First-principles data

| Crystal | Space group | System | Functional | Remark | Result |
|---|---|---|---|---|---|
| Bi2Fe4O9 | Pbam | - | PBEsol+U | - | highest infrared-active longitudinal optical mode frequency 822 cm-1 |
| montroydite (mercury monoxide) | Pnma | free carriers (electrons) | r2SCAN + spin-orbit coupling | - | maximum power factor per unit relaxation time (PF/τ) at 300 K 11 ×10¹⁰ W/(m K² s); maximum power factor per unit relaxation time (PF/τ) at 600 K 26 ×10¹⁰ W/(m K² s); maximum power factor per unit relaxation time (PF/τ) at 900 K 41 ×10¹⁰ W/(m K² s) |
| LiNbO3-type zinc tin trioxide | R3c | - | DFT-r2SCAN | - | specific heat at constant volume at 298 K 0.417 J/(g K) |
| Li6PS5I | Cc | - | DFT-r2SCAN | - | elastic stiffness C46 -1.1 GPa |
| Rb2Pd3S4 | Fmmm | p-type carriers | r2SCAN + spin-orbit coupling | The undoped crystal's own electrons and holes change the coefficient by 10 μV/K or more up to 10¹⁸ per cm³ at 900 K, and the second set's often at heavier doping and lower temperature too. Those values hang on the gap, and on giving electrons and holes the same relaxation time. r2SCAN usually makes a gap too narrow. HSE06 gives these bands a gap of 2.20 eV | Seebeck coefficient at 600 K and a carrier concentration of 1e+18 cm⁻³ 763 μV/K; Seebeck coefficient at 600 K and a carrier concentration of 1e+19 cm⁻³ 565 μV/K; Seebeck coefficient at 600 K and a carrier concentration of 1e+20 cm⁻³ 369 μV/K; Seebeck coefficient at 600 K and a carrier concentration of 1e+21 cm⁻³ 183 μV/K |
| CaCrF5 | P21/c | - | r2SCAN+U and HSE06 | - | low-frequency dielectric constant 6 |
| Tl2PbZrS4 | C2/c | - | HSE06 + spin-orbit coupling | - | S_undoped(600 K) -52 μV/K; S_undoped(900 K) -44 μV/K |
| ZrTa2N | P4/nmm | - | DFT-r2SCAN | - | ħΩ_p 4.6 eV; rms Fermi velocity 0.45 ×10⁶ m/s; logarithmic average phonon frequency ω_log 16 meV; Allen–Dynes root-mean-square phonon frequency ω_2 24 meV; λ⟨(ħω)²⟩ 320 meV²; energy below which phonons contribute 50% of the EPC constant λ 15 meV |
| Sr3Ag2 | R-3 | - | DFT-r2SCAN | - | high-energy cut-off of the phonon spectrum 15 meV |
| Pr2Ni2Sn | Immm | - | DFT-r2SCAN | - | rms Fermi velocity 0.39 ×10⁶ m/s; logarithmic average phonon frequency ω_log 9.3 meV; Allen–Dynes root-mean-square phonon frequency ω_2 12 meV; λ⟨(ħω)²⟩ 64 meV²; energy below which phonons contribute 50% of the EPC constant λ 9.7 meV; high-energy cut-off of the phonon spectrum 22 meV |
| TbScGe | I4/mmm | - | DFT-r2SCAN | - | centroid of the Tb-projected phonon DOS 95 cm-1; centroid of the Sc-projected phonon DOS 177 cm-1; centroid of the Ge-projected phonon DOS 145 cm-1 |
| Ag3PO4 | P-43n | - | HSE06 + spin-orbit coupling | - | S_undoped(900 K) -646 μV/K |